{"formula": "gaseous GaMe(SH)", "case": "name: methyl(sulfanyl)gallium", "xc": "binary-encounter-Bethe (BEB) theory on Hartree-Fock orbitals with an ωB97M-V threshold", "remark": "not checked against measurements", "total electron impact ionisation cross-section at 50 eV [Å²]": 10.1, "total electron impact ionisation cross-section at 70 eV [Å²]": 10.3, "total electron impact ionisation cross-section at 100 eV [Å²]": 9.78, "total electron impact ionisation cross-section at 200 eV [Å²]": 7.59, "total electron impact ionisation cross-section at 500 eV [Å²]": 4.51, "total electron impact ionisation cross-section at 1000 eV [Å²]": 2.78}
{"formula": "gaseous TaO(OMe)", "case": "name: methoxooxotantalum", "xc": "binary-encounter-Bethe (BEB) theory on Hartree-Fock orbitals with an ωB97M-V threshold", "remark": "not checked against measurements; Hartree-Fock's electronic state may differ from DFT's; spin-contaminated", "total electron impact ionisation cross-section at 50 eV [Å²]": 9.75, "total electron impact ionisation cross-section at 70 eV [Å²]": 10.4, "total electron impact ionisation cross-section at 100 eV [Å²]": 10.2, "total electron impact ionisation cross-section at 200 eV [Å²]": 8.32, "total electron impact ionisation cross-section at 500 eV [Å²]": 5.02, "total electron impact ionisation cross-section at 1000 eV [Å²]": 3.08}
{"formula": "gaseous Mo(EtCp)2", "case": "name: bis(ethylcyclopentadienyl)molybdenum", "xc": "binary-encounter-Bethe (BEB) theory on Hartree-Fock orbitals with an ωB97M-V threshold", "remark": "not checked against measurements; Hartree-Fock's electronic state may differ from DFT's", "total electron impact ionisation cross-section at 50 eV [Å²]": 35.9, "total electron impact ionisation cross-section at 70 eV [Å²]": 37.8, "total electron impact ionisation cross-section at 100 eV [Å²]": 36.6, "total electron impact ionisation cross-section at 200 eV [Å²]": 28.9, "total electron impact ionisation cross-section at 500 eV [Å²]": 16.9, "total electron impact ionisation cross-section at 1000 eV [Å²]": 10.2}
{"formula": "gaseous NbO(NH2)2", "case": "name: diamidooxoniobium", "xc": "binary-encounter-Bethe (BEB) theory on Hartree-Fock orbitals with an ωB97M-V threshold", "remark": "not checked against measurements; Hartree-Fock's electronic state may differ from DFT's", "total electron impact ionisation cross-section at 50 eV [Å²]": 10.0, "total electron impact ionisation cross-section at 70 eV [Å²]": 10.8, "total electron impact ionisation cross-section at 100 eV [Å²]": 10.7, "total electron impact ionisation cross-section at 200 eV [Å²]": 8.82, "total electron impact ionisation cross-section at 500 eV [Å²]": 5.33, "total electron impact ionisation cross-section at 1000 eV [Å²]": 3.27}
{"formula": "gaseous W(CO)5(NH3)", "case": "name: amminepentacarbonyltungsten", "xc": "binary-encounter-Bethe (BEB) theory on Hartree-Fock orbitals with an ωB97M-V threshold", "remark": "not checked against measurements; its ionization threshold is unsure; Hartree-Fock's electronic state may differ from DFT's", "total electron impact ionisation cross-section at 50 eV [Å²]": 19.7, "total electron impact ionisation cross-section at 70 eV [Å²]": 21.6, "total electron impact ionisation cross-section at 100 eV [Å²]": 21.7, "total electron impact ionisation cross-section at 200 eV [Å²]": 18.1, "total electron impact ionisation cross-section at 500 eV [Å²]": 11.1, "total electron impact ionisation cross-section at 1000 eV [Å²]": 6.87}
{"formula": "gaseous MnH(CO)2", "case": "name: dicarbonylhydridomanganese", "xc": "binary-encounter-Bethe (BEB) theory on Hartree-Fock orbitals with an ωB97M-V threshold", "remark": "not checked against measurements; Hartree-Fock's electronic state may differ from DFT's; a ground state's spin is unsure", "total electron impact ionisation cross-section at 50 eV [Å²]": 7.78, "total electron impact ionisation cross-section at 70 eV [Å²]": 8.54, "total electron impact ionisation cross-section at 100 eV [Å²]": 8.67, "total electron impact ionisation cross-section at 200 eV [Å²]": 7.47, "total electron impact ionisation cross-section at 500 eV [Å²]": 4.75, "total electron impact ionisation cross-section at 1000 eV [Å²]": 2.99}
{"formula": "gaseous Cu(acac)(NCMe)", "case": "name: (acetonitrile)(acetylacetonato)copper", "xc": "binary-encounter-Bethe (BEB) theory on Hartree-Fock orbitals with an ωB97M-V threshold", "remark": "not checked against measurements; its ionization threshold is unsure; Hartree-Fock's electronic state may differ from DFT's", "total electron impact ionisation cross-section at 50 eV [Å²]": 20.7, "total electron impact ionisation cross-section at 70 eV [Å²]": 22.8, "total electron impact ionisation cross-section at 100 eV [Å²]": 23.1, "total electron impact ionisation cross-section at 200 eV [Å²]": 19.7, "total electron impact ionisation cross-section at 500 eV [Å²]": 12.5, "total electron impact ionisation cross-section at 1000 eV [Å²]": 7.84}
{"formula": "gaseous Ru(dmae)2", "case": "name: bis(2-dimethylaminoethoxo)ruthenium", "xc": "binary-encounter-Bethe (BEB) theory on Hartree-Fock orbitals with an ωB97M-V threshold", "remark": "not checked against measurements; Hartree-Fock's electronic state may differ from DFT's; a ground state's spin is unsure", "total electron impact ionisation cross-section at 50 eV [Å²]": 31.6, "total electron impact ionisation cross-section at 70 eV [Å²]": 34.1, "total electron impact ionisation cross-section at 100 eV [Å²]": 33.8, "total electron impact ionisation cross-section at 200 eV [Å²]": 27.6, "total electron impact ionisation cross-section at 500 eV [Å²]": 16.5, "total electron impact ionisation cross-section at 1000 eV [Å²]": 10.1}